Calculated properties

compound; symmetry; system; functional; ionization potential [eV]; experiment
ordered HfS1.5Te0.5; C2/m; two-dimensional structure, 2L; r²SCAN+D3(BJ); 5.17; -
ramsdellite TiO2; -; (100) face, 14.1 Å thick film; GGA-PBEsol; 8.02; TiO2 (phase not stated): ionisation energy 7.3 eV
ordered Hg0.6Zn0.4Te; C2; (100) face, 20.0 Å thick film; r²SCAN; 5.47; -
BSe; Fmm2; two-dimensional structure, 4L; rVV10; 5.31; -
ZnAg2SiO4; I-4; (100) face, 12.4 Å thick film; HSE; 7.26; -
AuRbCsCl; R3m; (11-20) face, 14.4 Å thick film; sX-LDA; 4.53; -
SnGeSi4; I-4m2; (100) face, H-terminated 4.0 Å slab; HSE; 5.10; -
PtBa2As2; C2/m; (010) face, 4.3 Å thick film; GGA-PBEsol; 2.69; -